Computed values

With HSE06 on r2SCAN+rVV10 geometries, we obtain for a free-standing (100) film of 6 cation layers cut from brookite (Pbca) TiO2 (indexed on a 9.2 × 5.4 × 5.1 Å cell, bare) (remark: not checked against measurements; these methods wrongly put other TiO2 phases below rutile) an energy relative to the bulk rutile (P42/mnm) phase of 243.5 meV per cation and an energy of the crystal that it was cut from relative to the bulk rutile (P42/mnm) phase of -41.7 meV per cation.